{"formula": "bare Ru(0001)", "case": "Pt atom (bonded to 6 C, and to Ru of the surface) of intact adsorbed Pt(MeCp)Me3, coverage 0.99 per nm²", "xc": "r2SCAN+rVV10", "remark": "partly dissociated, with a bond stretched by over 18%; at best metastable, as a reacted form is lower", "shortest Pt–C bond length [Å]": 2.10, "largest bonded Pt–C distance [Å]": 2.35, "interatomic distance of the Pt-Ru bond (adsorbate to substrate) [Å]": 2.90, "height h above the top non-H atom of the adsorbate-free slab [Å]": 2.6}
{"formula": "O-covered Ir(111) (0.25 ML, fcc sites, 2×2)", "case": "Pt atom (in C9H15Pt; bonded to 8 C) of the adsorbed product of the step Pt(MeCp)Me3 → C9H15Pt* + H* (Pt(MeCp)Me3 dissociates at a C-H bond of the ring's methyl), adsorbed at a surface density of 0.98 × 10¹⁴ per cm²", "xc": "r2SCAN+rVV10", "remark": "the product may have lower forms", "shortest Pt–C bond length [Å]": 2.05, "largest bonded Pt–C distance [Å]": 2.43, "height h above the top non-H atom of the adsorbate-free slab [Å]": 3.5}